[DFT-r2SCAN] MoNi6Zn (Pmm2): magnetization M = 0.00 Bohr magnetons per atom
[DFT-r2SCAN] Al1 F4 Tl1 (P4/mmm, #123): ρ = 6.08 g cm⁻³, formation energy with respect to competing phases = 7 meV/atom, energy of cohesion = 4.79 eV per atom [measured: density = 6.09 g/cm³ (tetragonal)]
[DFT-r2SCAN] Np3 Si4 (Cmmm, #65): ρ = 9.48 g cm⁻³, formation energy with respect to competing phases = 65 meV/atom, energy of cohesion = 5.05 eV per atom, electronic DOS g(EF) = 0.58 per eV per atom
[HSEsol] Ca3 In1 P3 (Pnma, #62): formation energy per atom = -1.09 eV per atom
[DFT-PBE] YTa4Se4S4 (F-43m): ρ = 6.91 g cm⁻³, formation energy with respect to competing phases = 150 meV/atom, energy of cohesion = 5.58 eV per atom, electronic DOS g(EF) = 0.82 per eV per atom
[r2SCAN+rVV10] Cs2 Rb1 Te2 (R-3m, #166): calculated direct band gap = 1.55 eV
[DFT-HSE06] Cs2 O6 S2 (P63mc, #186): calculated direct band gap = 7.05 eV
[DFT-HSE06] Ag1 Er1 S2 (I41md, #109) (remark: 4f levels left out): calculated bandgap energy = 1.85 eV
[r2SCAN+U fit to orders, mean field] Co1 F6 Fe1 (P-1, #2), transition: Curie: mean-field estimate of the Curie point from Jij fitted to spin-configuration energies = 567 K
[DFT-r2SCAN] Gd1 Tl3 (Pm-3m, #221): ρ = 11.94 g cm⁻³, formation energy with respect to competing phases = -39 meV/atom, energy of cohesion = 2.87 eV per atom, electronic DOS g(EF) = 0.52 per eV per atom
[vdW-DF3-opt2] Cl7 Cu1 Er2 (C2, #5): formation energy per atom = -2.04 eV per atom
[DFT-PBE] KMnBi (P4/nmm): ρ = 5.34 g cm⁻³, formation energy with respect to competing phases = 156 meV/atom, energy of cohesion = 2.53 eV per atom
[DFT-PBE] Cs5GdS4 (I222): V/N = 45.9 Å^3/atom
[DFT-r2SCAN] B2 Co1 Hf3 (Amm2, #38): magnetization M = 0.00 Bohr magnetons per atom
[DFT-r2SCAN] As2 Ga1 Li3 (Pn-3m, #224): magnetization M = 0.00 Bohr magnetons per atom
[DFT-r2SCAN] quaternary Heusler MnCoNiSn (F-43m): formation energy per atom = -0.22 eV per atom
[DFT-HSE06] B3 Ca2 H13 (Pm, #6): calculated direct band gap = 5.40 eV
[DFT-PBE] Au1 Rb1 (Cmcm, #63): ρ = 6.19 g cm⁻³, energy of cohesion = 2.21 eV per atom [measured: Au1 Rb1 (CsCl type, Pm-3m): density = 6.78 g/cm³]
[r2SCAN+D4] Br2 Si1 (P-1, #2): ρ = 3.21 g cm⁻³, formation energy with respect to competing phases = 84 meV/atom
[r2SCAN+rVV10] Hg1 Ra1 Se2 (Amm2, #38): formation energy per atom = -1.30 eV per atom
[PBE0] Hf1 Mg1 O3 (R-3, #148): calculated direct band gap = 7.54 eV, ρ = 7.25 g cm⁻³, formation energy with respect to competing phases = 56 meV/atom
[DFT-PBE] Ca1 Hf1 N2 (R-3m, #166): V/N = 13.2 Å^3/atom
[DFT-r2SCAN] Cu1 Fe2 Na1 S4 (P1, #1): calculated bandgap energy = 0.96 eV
[DFT (LDA)] Fe1 Ir5 Lu3 (Imma, #74): formation energy per atom = -0.73 eV per atom